Calculated properties

Cr-Mn-Ga compound CrMn2Ga in Fm-3m, (001)-plane biaxial strain: +1.2% by DFT (r2SCAN) -> computed band gap 0.00 eV
rock-salt InSe in Fm-3m by DFT (PBEsol) -> density of states within about 0.2 eV of the Fermi level 0.485 states/eV per atom, mean Fermi velocity 8.740 10⁵ m/s
In4P3Sb in I-42m by DFT (r2SCAN) -> hole mass (harmonic mean over directions) 0.116 m_e
Ca2Pd3Si in R-3m by DFT (r2SCAN) -> volume 18.2 Å³/atom
LiCd2InTe4 (lithium cadmium indium telluride) in I-42m by PET-MAD-S 1.6+D3(BJ) (machine-learned potential) -> bulk modulus 33 GPa
In7P6Sb in R3m, +4.5% shear strain between [1-100] and [11-20] by GFN1-xTB (tight binding) -> energy relative to the unstrained cell 3.415 meV/atom, shear stress 1.027 GPa
In4PAs3 in P-4m2 by DFT (PBEsol) -> volume 27.5 Å³/atom
AgIrS2 (silver iridium sulfide) in R-3m by TPSS (remark: doubtful: it includes the strain energy of another functional's geometry) -> formation energy -0.18 eV/atom
Ca4MgTe5 (calcium magnesium telluride) in R-3m by DFT (r2SCAN) -> formation energy -1.73 eV/atom
CuHg2GaTe3S in P1 by DFT (LDA) -> energy of mixing from CuHg2GaTe4 and CuHg2GaS4 in the I-4 structure 17.40 meV/atom
Ga3AlSb4 (gallium aluminum antimonide) in Pm by DFT (r2SCAN) -> formation energy -0.23 eV/atom
TaTiSi4 (tantalum titanium silicide) in C2/m by hybrid DFT (HSE06) -> density of states within about 0.2 eV of the Fermi level 0.362 states/eV per atom
Mo-Ru-Al-Rh compound Mo2Ru3Al2Rh in Amm2 by r²SCAN+SOC -> density of states within about 0.2 eV of the Fermi level 0.500 states/eV per atom
CaNi4GeP2 in P4/mmm by AM05 -> density of states within about 0.2 eV of the Fermi level 0.584 states/eV per atom
Ca4N2HI in R-3m by DFT (r2SCAN) -> volume 19.3 Å³/atom
Zr-Ti-V-Mo compound ZrTiV4Mo6 in C2/m by DFT (LDA) -> density of states within about 0.4 eV of the Fermi level 1.081 states/eV per atom